{"formula": "TaNbCN (010)", "sg": "Cm", "case": "slab thickness = 4.5 Å", "xc": "DFT-PBE", "work function Φ [eV]": 4.08}
{"formula": "GaAl (101̄0)", "sg": "R3̄m", "case": "slab thickness = 5.0 Å", "xc": "DFT-PBEsol", "work function Φ [eV]": 4.19}
{"formula": "Ta₂AsP (010)", "sg": "Imm2", "case": "slab thickness = 6.7 Å", "xc": "DFT-r2SCAN", "work function Φ [eV]": 4.82}
{"formula": "TiSb2", "sg": "I4/mcm", "case": "(101) surface, 8.8 Å film", "xc": "DFT-r2SCAN", "work function Φ [eV]": 4.20}
{"formula": "CuAlAsI", "sg": "R3m", "case": "sheet, 4 layers", "xc": "PBE+D3(BJ)", "remark": "doubtful", "work function Φ [eV]": 4.34}
{"formula": "δ′-dititanium nitride (110)", "case": "slab thickness = 7.3 Å", "xc": "DFT-PBE", "work function Φ [eV]": 3.30}
{"formula": "rhodium", "case": "(111)-oriented film, thickness ≈ 9 Å", "xc": "revPBE", "work function Φ [eV]": 4.97}
{"formula": "MnSb₄ (110)", "sg": "C2/m", "case": "slab thickness = 11.8 Å", "xc": "DFT-PBE", "work function Φ [eV]": 4.63}
{"formula": "Pt3S2Se4", "case": "sheet", "xc": "AM05", "remark": "doubtful: the run may have ended in a false, metastable or unconverged electronic or spin state", "work function Φ [eV]": 6.03}
{"formula": "beta-molybdenum diboride (112̄0)", "sg": "R3̄m", "case": "slab thickness = 6.0 Å", "xc": "DFT-PBE", "work function Φ [eV]": 4.78}
{"formula": "RuIrCo₃ (110)", "sg": "I4mm", "case": "slab thickness = 7.4 Å", "xc": "DFT-PBEsol", "work function Φ [eV]": 5.08}
{"formula": "MoGeSi", "sg": "Cmmm", "case": "(100) surface, 7.0 Å film", "xc": "DFT-PBE", "work function Φ [eV]": 4.23}
{"formula": "BeSiCTe", "sg": "R3m", "case": "isolated sheet, 4-layer slab", "xc": "PBE+D3(BJ)", "remark": "doubtful", "work function Φ [eV]": 4.93}
{"formula": "hcp aluminum (101̄0)", "sg": "P6₃/mmc", "case": "slab thickness = 12.3 Å", "xc": "DFT-PBE", "work function Φ [eV]": 4.02, "measured": "Al (Fm-3m): work function = 4.28 eV (clean metal electrode)"}
{"formula": "CuAs₂ (100)", "sg": "Pnnm", "case": "slab thickness = 11.9 Å", "xc": "PW91", "work function Φ [eV]": 4.09}
{"formula": "W2MoSi6", "sg": "Fmmm", "case": "(001) surface, 6.8 Å film", "xc": "DFT-PBEsol", "work function Φ [eV]": 4.40}